Calculated properties

According to r2SCAN+rVV10, ZrRu4Ga3 [P4/mmm] has a density of states N(E) averaged over approximately EF ± 0.2 eV of 0.728 states/eV per atom. According to HSE, ZrVNbN3 [P3m1] has a density of states N(E) averaged over approximately EF ± 0.2 eV of 0.424 states/eV per atom, a Hill shear modulus of 138.4 GPa, a Young's modulus (Voigt–Reuss–Hill average) of 361.4 GPa, an elastic modulus C11 of 458.5 GPa, an elastic modulus C12 of 215.4 GPa and an elastic modulus C13 of 243.4 GPa.